Simulation summary

- zinc-blende ZnSe, substitutional aluminum on the zinc site complexed with substitutional nitrogen on the selenium site (Al$_{Zn}$–N$_{Se}$), charge 0, atom: Zn with 1 N at 2.02 Å and 3 Se at 2.53 to 2.55 Å, 2.0 Å from the defect: PBEsol ΔSCF on r2SCAN geometries (remark: such values missed their lab check, which had only other elements) core-level Zn 2p binding-energy shift (relative to the perfect crystal) -0.12 eV
- amorphous HfO$_2$ film on amorphous In$_3$GaZn$_2$O$_8$, Zn atom (bonded to 4 O at 1.89 to 1.99 Å; 2.2 Å from the defect's centre; 5.0 Å into the amorphous In3GaZn2O8 from the interface) at interstitial H (charge +1; 3.2 Å into the amorphous In3GaZn2O8 from the interface) in a stack: PBEsol ΔSCF on HSE06 geometries (remark: atoms' shifts narrowly missed their lab check; one small model of the interface) core-level Zn 2p binding-energy shift (relative to the mean line inside the amorphous In3GaZn2O8 without the defect) 0.01 eV, initial-state part of the Zn 2p shift (relative to the mean line inside the amorphous In3GaZn2O8 without the defect) 0.12 eV, final-state (screening) part of the Zn 2p shift (relative to the mean line inside the amorphous In3GaZn2O8 without the defect) -0.11 eV
- amorphous Ga-Zn-O with Ga:Zn = 1:5, Zn atom (neighbours O at 1.94, 1.98 and 2.05 Å; H at 1.66 Å; nearest metal Zn at 2.84 Å; 1.66 Å from the defect) at an O vacancy holding two H (charge 0; as two H on metals; the missing O was bonded to 2 Ga and 1 Zn; nearest metals Ga at 1.8 Å, Zn at 2.0 Å, Ga at 2.8 Å, Zn at 3.2 Å and Zn at 3.3 Å): LAK ΔSCF on r2SCAN geometries (remark: not checked against measurements; a learned potential made the glass; includes a lasting rearrangement of the glass) core-level Zn 2p binding-energy shift (relative to its element's mean in the defect-free film) 0.19 eV
- amorphous In-Zn-O with In:Zn = 1:3, Zn atom (neighbours O at 1.87, 1.89 and 1.90 Å; nearest metal Zn at 2.72 Å; 3.52 Å from the defect) at interstitial H (charge +1; as a hydroxyl; nearest metals Zn at 2.3 Å, Zn at 2.5 Å, In at 2.6 Å, In at 2.9 Å and Zn at 2.9 Å): LAK ΔSCF on r2SCAN geometries (remark: not checked against measurements; a learned potential made the glass; includes a lasting rearrangement of the glass; without the cell's charged background, about 0.2 eV higher per unit of positive charge) core-level Zn 2p binding-energy shift (relative to its element's mean in the defect-free film) 0.62 eV